unsupported 8-cation-layer (101) slab cleaved from ferroelectric o-HfO2 (Pca21), polar axis c, at +1.5% biaxial strain, with 1 × (OH⁻ added on the positive face and H⁺ added on the negative face) per 37 Å² cell by r2SCAN+rVV10 (remark: not checked against measurements) → d_1,2 (cation layers numbered from the P+ surface) 1.369 Å, d_2,3 (cation layers numbered from the P+ surface) 1.953 Å, d_3,4 (cation layers numbered from the P+ surface) 1.747 Å, d_4,5 (cation layers numbered from the P+ surface) 1.822 Å, d_5,6 (cation layers numbered from the P+ surface) 1.752 Å, d_6,7 (cation layers numbered from the P+ surface) 1.899 Å